First-principles data

Sc4PdIn3 [P4/mmm], W substituting for Sc (12-fold site), 12.5% W by MGGAC => density of states within about 0.4 eV of the Fermi level 0.699 states/eV per atom
MgBa₂SbO₆ [Fm-3m], Mn on the Sb site (MnSb), 1 in 4 by HSE06 (remark: doubtful: the cells may be in different spin or electronic states, so their differences needn't come from the stated change) => density of states within about 0.4 eV of the Fermi level 0.265 states/eV per atom
FeSi2 [P4/mmm], Sc substituting for Fe, 25% Sc by HSE06 => density of states within about 0.4 eV of the Fermi level 0.155 states/eV per atom, spin polarisation near the Fermi level 79.68 %, net spin moment of the cell 4.991 μB, largest spin moment on one atom 2.178 μB
Cr₃Ti₃Si₂ [R32] by r²SCAN => density of states within about 0.4 eV of the Fermi level 1.093 states/eV per atom
YB₆ [Pm-3m], Ir on the Y site (IrY), 1 in 4 by GGA-PBEsol => density of states within about 0.4 eV of the Fermi level 0.139 states/eV per atom
Ga₃NiFe₈ [P1], close pair by HSE06 => density of states within about 0.4 eV of the Fermi level 0.310 states/eV per atom, spin polarisation near the Fermi level -27.10 %, net spin moment of the cell 46.33 μB, largest spin moment on one atom 3.098 μB
Ba2YAg3Bi4 [P-4m2] by vdW-DF2 => density of states within about 0.4 eV of the Fermi level 0.432 states/eV per atom
TcK₂F₆ [P-3] by r²SCAN (remark: doubtful: the average over energy may be far from the value at the Fermi level itself, and can even change the other way) => density of states within about 0.4 eV of the Fermi level 0.922 states/eV per atom
Hf4NbN4 [I4/m], neutral H interstitial, 36-atom cell by r²SCAN+SOC => density of states within about 0.4 eV of the Fermi level 0.273 states/eV per atom
AuNi₂CoN [P4/mmm] by GGA-PBEsol => density of states within about 0.4 eV of the Fermi level 1.132 states/eV per atom, spin polarisation near the Fermi level -42.27 %, largest spin moment on one atom 1.302 μB
Ni₂InBiO₆ [R3], neutral Ni vacancy (VNi) (site 1 of 2), 40-atom cell by GGA-PBEsol => density of states within about 0.4 eV of the Fermi level 0.405 states/eV per atom
Ag₅Pt₇ [C2/m], neutral Ag vacancy (VAg) (site 3 of 3), 36-atom cell by r²SCAN+rVV10 => density of states within about 0.4 eV of the Fermi level 0.626 states/eV per atom
SnTiZr₂Te₈ [P2/m], As on the Te site (AsTe) (next to 1 Sn, 1 Ti and 1 Zr), 1 in 16 by r²SCAN+SOC => density of states within about 0.4 eV of the Fermi level 0.406 states/eV per atom
Ti7CuAl6 [P2/m] by r²SCAN+SOC => density of states within about 0.4 eV of the Fermi level 0.857 states/eV per atom
Co₆Hf₂B [P4/mmm], Zr on the Hf site (ZrHf), 1 in 8 by HISS (remark: doubtful: it relaxed to a cell whose proportions differ from the given one's by over 8%) => density of states within about 0.4 eV of the Fermi level 0.262 states/eV per atom, spin polarisation near the Fermi level 22.30 %, net spin moment of the cell 34.24 μB, largest spin moment on one atom 1.901 μB
Fe₄Y₃Si₄ [I-43m], neutral Xe interstitial defect (Xeᵢ), 33-atom cell by GGA-PBEsol => density of states within about 0.4 eV of the Fermi level 0.703 states/eV per atom